Simulation summary

compound  system  method  remark  vacuum-level difference ΔE_vac between the two sides (absolute value) [eV]
a free-standing (112) film of 8 cation layers cut from tetragonal (P42/nmc) Hf0.5Zr0.5O2  indexed on a 3.6 × 3.6 × 5.2 Å cell, Hf and Zr in alternate planes, at -1.5% biaxial strain, bare  LDA on r2SCAN+rVV10 geometries  not checked against measurements  0.00